Computed values

When Ta$_{3}$NbO$_{10}$ (Pmm2) ((100)-plane biaxial strain: +2%) is calculated with PBE, the volume is 13.2 Å³ per atom. When ScGa$_{3}$O$_{6}$ (R3) is calculated with MACE-MPA-0+D3(BJ) (machine-learned potential), the lowest optical phonon at the zone centre (negative if imaginary) is 154.4 cm⁻¹. We ran MACE-MPA-0 (machine-learned potential) on Ba3HfSn2O9 (Cmmm) and found that its volume is 14.7 Å³ per atom. We ran r2SCAN on Hf$_{2}$TiO$_{6}$ (I4/mmm) (remark: doubtful: it includes the strain energy of another functional's geometry) and found that its formation energy is -3.57 eV per atom.